r2SCAN gives Ag2AsSe3 [#44] a bulk modulus K of 42 GPa.
derived from DFT (r²SCAN) predicts that CsTb2CuSe4 [Cmcm] (remark: 4f levels left out) has a band gap of the r2SCAN starting point for G0W0 of 1.13 eV.
derived from the RPA on the volume (on r²SCAN's orbitals) gives Pt2HfSi [#63] a density calculated in the random-phase approximation of 15.65 g cm⁻³.
G0W0 with the Wannier-Mott model (from r²SCAN) gives ZnTa2N4 [#227] (remark: with the binding by the Wannier-Mott model) a computed optical band gap (G0W0-BSE) of 1.09 eV.